a mean-field microkinetic model on rev-vdW-DF2 (worse than guessing on published processes) predicts that thermal ALD of Mo$_3$Si on Si-terminated Mo$_3$Si(110) using MoF$_5$ and then SiH$_2$Cl$_2$ (doses: 10 Pa for 2 s then 100 Pa for 10 s, with 5 s purges) (remark: this model missed its lab check; growth from the precursor alone may be false; some by-products' volatility is assumed; saturation is unsure, as dense layers rebuild the surface; by-products leave only because the model's crowding weakens their binding; self-limited growth, off the film's composition; the amount may depend on the film's assumed reach) has a net Mo growth per cycle (200 °C) of 6.7 atoms/nm², a net Si growth per cycle (200 °C) of 14 atoms/nm², a net Mo growth per cycle (300 °C) of 14 atoms/nm², a net Si growth per cycle (300 °C) of 27 atoms/nm², a net Mo growth per cycle (400 °C) of 18 atoms/nm² and a net Si growth per cycle (400 °C) of 36 atoms/nm². harmonic transition-state theory on optB88-vdW//rev-vdW-DF2 gives the reaction CH2OH* → CH2* + OH* on Mo/N-terminated β-Mo2N(001) (remark: the same calculation in rev-vdW-DF2 missed its lab check on barriers) a log10 of the backward rate constant in s⁻¹ (300 °C, per site at unit coverages) of -0.3.